DFT results

DFT (PBEsol) run on ZnCdV2O7 [#5] finished: orientationally averaged electronic relative permittivity εr,∞ = 5.045, isotropically averaged refractive index n(λ → ∞) = 2.246
DFT (PBEsol) run on RhCo [P-6m2], (11-20) surface, 7.9 Å film finished: mean NN distance = 2.452 angstrom, height difference between the highest and lowest nuclei in the film = 6.534 angstrom, shortest interatomic distance = 2.384 angstrom
DFT (PBEsol) run on Sr2HfRuO6 [#87], chlorine at the oxygen position (Cl_{O}) (6-fold site), 8.33% Cl substitution finished: average bond length at the dopant site (2 nearest neighbors) = 2.350 angstrom
DFT (PBEsol) run on Y2Sc3N5 [I4/mmm], O substituting for N (next to 6 Sc), 20% O finished: calculated highest occupied to lowest unoccupied eigenvalue gap = 0.000 eV
r2SCAN+rVV10 run on BSb [F-43m], (110) surface, 3.7 Å film finished: E_vac − E_CBM = 4.09 eV
DFT (PBEsol) run on hcp Al [P63/mmc], (10-10) surface, 12.3 Å film finished: mean NN distance = 2.799 angstrom, height difference between the highest and lowest nuclei in the film = 10.39 angstrom, shortest interatomic distance = 2.785 angstrom
DFT (PBEsol) run on HfMoCN(11-20) slab [#156], t_film = 5.9 Å finished: mean NN distance = 2.066 angstrom, height difference between the highest and lowest nuclei in the film = 4.593 angstrom, shortest interatomic distance = 1.978 angstrom
PW91 run on CuNiTe2, thin film exposing the (10-10) face, thickness ≈ 7 Å, S substituted for the outermost Te finished: electronic DOS in a window of about ±0.2 eV centered on the Fermi energy = 0.747 states/eV per atom
HSE06@PBE run on Li2TaNbO6(010) slab [#38], t_film = 13.1 Å finished: E_vac − E_CBM = 3.48 eV
r2SCAN meta-GGA run on TaWMoP3 [P3m1] finished: a = 3.260 angstrom, lattice parameter c = 9.703 angstrom
PBE+D3(BJ) run on CrNbS4 [#8], two-dimensional crystal, 1 layer thick finished: magnetization M = 0.16 μ_B/atom
DFT-LDA run on ordered Ga0.2Al0.8Sb [#160] finished: hole effective mass mh* harmonically averaged over directions = 0.123 mₑ
DFT (PBEsol) run on CoNi2Si6(100) slab [#71], t_film = 7.6 Å finished: mean NN distance = 2.307 angstrom, height difference between the highest and lowest nuclei in the film = 5.780 angstrom, shortest interatomic distance = 2.263 angstrom
revPBE+D3(BJ) run on SrBi3 [Pm-3m], (111) surface, 8.6 Å film finished: work function Φ = 3.46 eV
optB88-vdW run on corundum-type In2O3 [R-3c], (0001) surface, 9.8 Å film finished: E_vac − E_CBM = 5.40 eV; vs experimental value: In2O3 (Ia-3): electron affinity = 4.5 eV
HSE06@PBE run on LiSbO2 [#99] finished: calculated Eg^dir = 2.132 eV
DFT (PBE) run on Pb3ZrTi2O9 [#25], neutral titanium vacancy (V_{Ti}), 30-atom cell, chemical potentials of the pure elements finished: formation enthalpy = 12.44 eV
DFT (PBE) run on LaSe, thin film exposing the (001) face, ~9 Å thick finished: a = 4.316 angstrom, mean NN distance = 2.966 angstrom, thickness excluding van der Waals radii = 6.432 angstrom
DFT (PBEsol) run on Sc2AlInSi4O14 [#5] finished: conduction-band effective mass = 0.69 mₑ
MACE-MPA-0 (machine-learned potential) run on Tl2VCS(11-20) slab [#187], t_film = 6.9 Å finished: surface energy σ = 0.25 J m-2
r2SCAN meta-GGA run on zinc blende Si0.5Ge0.5(110) slab, H-terminated 9.9 Å slab finished: calculated VBM–CBM gap = 1.35 eV; vs experimental value: Si0.5Ge0.5 (alloy, amorphous): optical gap = 1.45 eV (film, hydrogenated a-Si,Ge:H, about 50 at.% Ge, glow discharge, Tauc plot)
B3LYP run on ScGaAlInO6 [#146] finished: calculated VBM–CBM gap = 5.50 eV
DFT-LDA run on Sn2Si3C2Ge3(11-20) slab [#160], t_film = 3.7 Å finished: ionization potential = 4.76 eV
DFT (PBE) run on AuCrS2 [#166], neutral gold vacancy (V_{Au}), supercell of 28 atoms finished: average displacement of first-nearest-neighbor atoms away from the defect site = -0.064 angstrom, largest displacement of a host atom = 0.086 angstrom
DFT (PBE) run on GeSiCSn(11-20) slab [#160], t_film = 5.7 Å finished: mean NN distance = 2.062 angstrom, height difference between the highest and lowest nuclei in the film = 4.750 angstrom, shortest interatomic distance = 1.777 angstrom
r2SCAN meta-GGA run on CoPtSi4 [#166], nickel at the cobalt position (Ni_{Co}), site fraction 1/4 finished: substitution energy E_sub = 0.26 eV
revPBE run on FeB-type HfSi(001) slab [#62], t_film = 10.4 Å finished: calculated VBM–CBM gap = 0.00 eV
DFT (PBEsol) run on TiGe2O6 [#5] finished: conduction-band effective mass = 1.30 mₑ
DFT-LDA run on ordered Hf0.75Zr0.25N(010) slab [#12], t_film = 8.0 Å finished: electronic DOS in a window of about ±0.2 eV centered on the Fermi energy = 0.522 states/eV per atom
PBEsol+D3 run on In2Ga2SSe3 [P3m1], Pb substituting for In (site 1 of 2), 12.5% Pb (remark: doubtful: the moment doesn't fit the electron count, so bands are partly filled on this k-mesh) finished: net magnetic moment of the simulation cell (spin only) = 0.685 Bohr magnetons, highest spin magnetic moment among all atomic sites = 0.168 Bohr magnetons
PBE+D3(BJ) run on HfSSe [P21/m], sheet, 2 layers finished: ionization potential = 5.75 eV
DFT (PBE) run on MgCdZn2O4(010) slab [#38], t_film = 8.0 Å finished: work function Φ = 4.99 eV